Calculated properties

r2SCAN run on tetragonal perovskite BaTiO3, Ge_Ti (remark: the perfect host is probably unstable at 0 K) finished: Bader charge of the Ge atom in charge state 0 = 2.46 e
r2SCAN+rVV10 run on h-BN, Ge_B finished: Bader charge of the Ge atom in charge state +1 = 2.18 e, Bader charge of the Ge atom in charge state 0 = 1.61 e, Bader charge of the Ge atom in charge state -1 = 1.16 e
r2SCAN run on 4H-SiC (space group P63mc), Ge on C's site, on the 2b site with 4 Si neighbours at a mean 1.88 Å finished: Bader charge of the Ge atom in charge state +1 = -1.85 e, Bader charge of the Ge atom in charge state 0 = -2.22 e
r2SCAN+rVV10 run on clean InP(001) with the (2×4) mixed-dimer reconstruction, neutral Ge atom on In's site, 2.77 nm² supercell finished: Bader charge of the Ge atom (in the top atomic layer) = -0.01 e, Bader charge of the Ge atom (in the second atomic layer (a fourfold site next to one cation)) = 0.45 e, Bader charge of the Ge atom (in the second atomic layer (a fourfold site next to two cations)) = 0.13 e, Bader charge of the Ge atom (in the second atomic layer (a threefold site next to one cation)) = 0.26 e, Bader charge of the Ge atom (in the fourth atomic layer) = 0.75 e, Bader charge of the Ge atom (in the sixth atomic layer) = 0.78 e
r2SCAN run on alpha-Si3N4, Ge_Si, substitutional on Wyckoff letter c (multiplicity 6), nitrogen coordination number 4, mean neighbour distance 1.74 Å finished: Bader charge of the Ge atom in charge state 0 = 2.21 e, Bader charge of the Ge atom in charge state -2 = 1.14 e
r2SCAN run on cubic BAs, Ge_As finished: Bader charge of the Ge atom in charge state -1 = 0.49 e
r2SCAN+rVV10 run on zinc-blende InAs (space group F-43m), Ge on As's site finished: Bader charge of the Ge atom in charge state 0 = -0.52 e, Bader charge of the Ge atom in charge state -1 = -0.57 e
r2SCAN run on Si2CN4 (space group Aea2), Ge_Si finished: Bader charge of the Ge atom in charge state 0 = 2.26 e